Simulation summary

HSE06 run on hexagonal lanthanum oxide, N incorporated on the O sublattice adjacent to N incorporated on the O sublattice, charge +1, spin 1/2, on the O site with 6 La at a mean 2.73 Å and the O site with 4 La at a mean 2.39 Å, about Cs symmetry, nucleus: La with 6 O at 2.33 to 2.86 Å and 2 N at 2.50 to 2.94 Å, 2.94 Å from the atom with the most spin (remark: this charge is never the stable one; the isotropic part lacks core polarization) finished: principal ¹³⁹La hyperfine value (smallest in size) = 5.30 MHz, principal ¹³⁹La hyperfine value (middle in size) = 8.19 MHz, principal ¹³⁹La hyperfine value (largest in size) = 50.9 MHz